HSE06 on r2SCAN geometries gives Si-doped InAlP<sub>2</sub> (P4̅m2), 6.25% Si_P, 1.4×10²¹ cm⁻³ (long-range-ordered alloy, regularly spaced neutral dopants, constrained to the pristine r2SCAN cell, no SO coupling) (remark: not checked against measurements; its carriers are neither clearly free nor bound) a calculated E<sub>LUMO</sub> − E<sub>HOMO</sub> of the doped cell over the sampled k-points of 0.101 eV. r2SCAN meta-GGA predicts that a Ge substitutional on Zn (GeZn) in zinc blende ZnS (net magnetization 0 μB (q = +2), 1 μB (q = +1)) (remark: such values missed their lab check) has an emission FWHM at 0 K for electron capture in charge state +2 of 0.37 eV. PBEsol on HSE06 geometries predicts that Ti on Ge's site in alpha-quartz GeO2 in P3121 (charge +1, spin 1/2, about C1 symmetry) (remark: a lower, rearranged state exists) has a total germanium spin population of -0.01 electrons, a total oxygen spin population of 1.05 electrons and a total titanium spin population of -0.03 electrons. r2SCAN meta-GGA predicts that an O atom (bonded to 1 In, 1 Ga and 1 Zn; 2.63 Å from the defect) at an O vacancy with one H 2.6 Å away (charge -1; as H on metal; the missing O was bonded to 3 In; the metals nearest to the vacant site are In at 1.5 Å, In at 2.0 Å, In at 2.3 Å, Ga at 3.1 Å and Zn at 3.2 Å) in amorphous In-Ga-Zn oxide (In:Ga:Zn = 2:3:1) (remark: not checked against measurements; a learned potential made the glass; metals trap two of the electrons, and in HSE06 such forms are almost never as stable as charge +1; without the cell's charged background, about 0.2 eV higher per unit of positive charge; with the core hole its sign may differ) has an O 1s binding energy shift without final-state effects, relative to the O average in the defect-free film of -0.37 eV and an initial-state O 1s core-level binding energy shift relative to the same atom in the defect-free structure of 0.29 eV. HSE06 hybrid DFT gives an interstitial H atom adjacent to a Nb substitutional on Zr (H<sub>i</sub>–Nb<sub>Zr</sub>) in monoclinic ZrO<sub>2</sub> (charge +1, spin 1/2, about C1 symmetry, nucleus: Nb with 7 O at 2.05 to 2.21 Å and 1 H at 2.34 Å, part of the defect and with the most spin) (remark: transition-metal guests' couplings missed their lab check; the orbital term is left out, and may be large) an axial part (A∥ − A<sub>iso</sub>)/2 of the niobium-93 hyperfine tensor of -102 MHz. HSE06 ΔSCF on r2SCAN+rVV10 geometries predicts that a Cl atom (bonded to Hf; Cl-Hf 2.34 Å; one of 2 alike) of intact adsorbed HfCl4 on amorphous SiO2 with 2.1 OSiMe3 and 2.1 OH per nm² (coverage 0.69 per nm²) (remark: its lab check passed, but had no case like this; one small patch, and a learned potential made the glass; the surface is metastable, as it has a lower form) has a Cl 2p3/2 core ionization energy (relative to the vacuum level of the surface with no adsorbate, calibrated using one experimental peak) of 203.63 eV. transition-state theory on rev-vdW-DF2//r2SCAN+rVV10 gives the etch step HF(g) → F (on 2 Ni) + H (on 2 Ni) (HF breaking its H-F bond) on bare Ni(100) (0.96 nm² cell) (remark: not checked against measurements) a log10 of the gas-surface reaction rate per open site in s⁻¹ at 1 Torr and 25 °C, gas phase as the initial state of 2.9, a log10 of the gas-surface reaction rate per open site in s⁻¹ at 1 Torr and 250 °C, gas phase as the initial state of 3.0 and a log10 of the gas-surface reaction rate per open site in s⁻¹ at 1 Torr and 600 °C, gas phase as the initial state of 3.2. HSE06-D3(BJ)//r2SCAN+rVV10 gives the ligand transfer Cl* + Zn(CH3)2 → CH3* + ZnCl(CH3), which hands CH3 to a top Ni atom (originally bonded to 5 Cl) on NiCl<sub>2</sub>(10-14) slab (1.44 nm² slab cell) (remark: not checked against measurements; its electronic state is in doubt; the product has a lower form) a reaction energy from the separated reactants to the separated products of 1.41 eV. HISS gives V_O defect in the interface region of SiO<sub>2</sub> on GaN(1-100) (2.3 Å deep in the a-SiO<sub>2</sub> layer measured from interface 1, bonded to 2 Si) (remark: one site in one model; shallow levels aren't counted) a stable charge state at the VBM of GaN of 2 e and a stable charge state at the CBM of GaN of 0.00 e. HSE06 hybrid DFT gives arsenic on the gallium site near the interface of Al<sub>2</sub>O<sub>3</sub> on cation-terminated In<sub>0.5</sub>Ga<sub>0.5</sub>As(001) (9.3 Å into the In0.5Ga0.5As from interface 2, the lower cation-terminated (001) face of In0.5Ga0.5As against Al2O3, at a site bonded to 4 As) (remark: one site in one model; this method missed its lab check) an isotropic As-75 hyperfine coupling constant of the atom with the largest spin density, charge state +1 of 248.7 MHz. ωB97M-V//r2SCAN+rVV10 predicts that the reaction AsH3(g) + Cl* → AsH2* + HCl(g) (exchange with a surface group; the molecule's H atom bonds to the surface group's Cl atom, and the rest of the molecule stays on the surface) at a surface In atom on otherwise bare InSb(110) (H bonded to a neighbouring Sb, A = 1.80 nm² per cell) (remark: not checked against measurements; a higher saddle may lie on the way; the barrier may be largely the molecule's release from another site) has a forward reaction barrier from the adsorbed state of 2.23 eV, an apparent activation energy (TS relative to the separated reactants) of 1.51 eV and an activation energy of the reverse reaction starting from the adsorbed products of 1.19 eV. HSE06//r2SCAN+rVV10 gives the reaction O(surface) + H2S(g) → S(surface) + H2O(g) on (111) surface of bixbyite Y<sub>2</sub>O<sub>3</sub>, initially bare, after O→S exchange of 6.2 per square nanometre (1.94 nm² slab cell) (remark: not checked against measurements; a rebuilt layer, which a real surface needn't reach) a mean ΔE<sub>rxn</sub> from zero up to this coverage of 0.02 eV and a mean ΔE<sub>rxn</sub> from 4.6 nm⁻² up to this coverage of 0.18 eV. ωB97X-D3(BJ) gives gas-phase ligand exchange between Si(CH<sub>3</sub>)<sub>3</sub>(N(CH<sub>3</sub>)<sub>2</sub>) and GeH<sub>4</sub> to give SiH(CH<sub>3</sub>)<sub>2</sub>(N(CH<sub>3</sub>)<sub>2</sub>) and GeH<sub>3</sub>CH<sub>3</sub> a singlet TS entropy relative to isolated reactants (T = 298 K, p = 1 bar) of -166.7 J/(mol K) and a ZPE correction to the singlet barrier height measured from the isolated reactants of 9.1 kJ/mol. HSE06 on r2SCAN geometries gives a Ga atom (bonded to 4 O; 3.82 Å from the defect) at an O vacancy holding one H (charge +1; as H on metal; the missing O was bonded to 1 Ga and 3 Zn; nearest metals Zn at 1.9 Å, Ga at 2.0 Å, Zn at 2.0 Å, Zn at 2.4 Å and Zn at 3.1 Å) in amorphous Ga-Zn oxide (Ga:Zn = 1:5) (remark: such values missed their lab check; a learned potential made the glass) a ⁷¹Ga QCC (C_Q) of 19.4 MHz. r2SCAN meta-GGA predicts that a Zn atom (bonded to 4 O; 2.99 Å from the defect) at interstitial H (charge +1; as a hydroxyl; nearest metals Ga at 2.3 Å, Zn at 2.4 Å, Ga at 2.5 Å, Ga at 2.5 Å and Zn at 2.6 Å) in amorphous Ga-Zn oxide (Ga:Zn = 2:1) (remark: such values missed their lab check; a learned potential made the glass) has a nuclear quadrupole coupling constant C_Q of ⁶⁷Zn of -29.6 MHz and an EFG tensor asymmetry of 0.32. r2SCAN+rVV10//rev-vdW-DF2 gives the reaction cyclo[CH2CH2CH2CH2CH2CH2CH2CH2]* → cyclo[CH2CH2CH2CH2CH2CH2CH2CH]* + H* on Ir(100) (remark: not checked against measurements) a ΔE<sub>rxn</sub> (species adsorbed separately) of -0.44 eV.